CaRhSn5 (P4/mmm, #123); OFR2; density of states N(E) averaged over approximately EF ± 0.2 eV: 0.344 states/eV per atom
Co2N (Pnnm), +5.4% shear strain between [010] and [100]; GGA-PBEsol; density of states N(E) averaged over approximately EF ± 0.2 eV: 0.879 states/eV per atom; strain energy per atom: 12.99 meV/atom; stress in shear: 8.759 GPa
MgLaAlPb2 (P3m1, #156); PBEsol+SOC; density of states N(E) averaged over approximately EF ± 0.2 eV: 0.216 states/eV per atom
HfNi4Cu (F-43m, #216); HSE; density of states N(E) averaged over approximately EF ± 0.2 eV: 0.382 states/eV per atom
ZrSi2CGe2 (Imm2); v2-sregTM; density of states N(E) averaged over approximately EF ± 0.2 eV: 0.321 states/eV per atom
TiGe (Cmcm), on the lattice of ZrGe; HSE; density of states N(E) averaged over approximately EF ± 0.2 eV: 0.498 states/eV per atom; mean magnitude of the group velocity on the Fermi surface: 3.058 10⁵ m/s
MgZrZn (P4/nmm, #129); N12; density of states N(E) averaged over approximately EF ± 0.2 eV: 0.537 states/eV per atom; isotropic shear modulus μ (Hill approximation): 45.21 GPa; VRH-averaged elastic modulus E: 112.9 GPa; C11: 137.4 GPa; C12: 32.10 GPa; C13: 58.63 GPa
HfV2N (P4/nmm, #129), cell parameters taken from TiV2N; HSE; density of states N(E) averaged over approximately EF ± 0.2 eV: 0.626 states/eV per atom
BaMg2PtAu (I4mm); rMS-RPBEl; density of states N(E) averaged over approximately EF ± 0.2 eV: 0.423 states/eV per atom
HfZrTiTe6 (P312, #149); r2SCAN+D3(BJ); density of states N(E) averaged over approximately EF ± 0.2 eV: 0.319 states/eV per atom
Hf2NbTe2 (I4/mmm, #139); DFT-LDA; density of states N(E) averaged over approximately EF ± 0.2 eV: 0.463 states/eV per atom
2H-NbSe2, (0001) biaxial strain, ε∥ = +4.5%, ε⊥ = 0; r2SCAN+rVV10; density of states N(E) averaged over approximately EF ± 0.2 eV: 1.089 states/eV per atom; strain energy per atom: 52.17 meV/atom; ⟨σ∥⟩ (tension positive): 7.439 GPa
TaNb3AsP3 (Pmm2, #25); HSE; density of states N(E) averaged over approximately EF ± 0.2 eV: 0.080 states/eV per atom
W3Mo5 (P4mm, #99); AM05 (remark: doubtful); density of states N(E) averaged over approximately EF ± 0.2 eV: 0.509 states/eV per atom
In3BN2P2 (Pm); r²SCAN; density of states N(E) averaged over approximately EF ± 0.2 eV: 0.061 states/eV per atom
MgYAl (P63/mmc); WC; density of states N(E) averaged over approximately EF ± 0.2 eV: 0.756 states/eV per atom